Simulation summary

MACE-MPA-0 (machine-learned potential) run on AlN4Sc2Y (R-3m, rhombohedral), neutral Al on the Y site, 32-atom cell, from the pure elements finished: energy of formation = 1.46 eV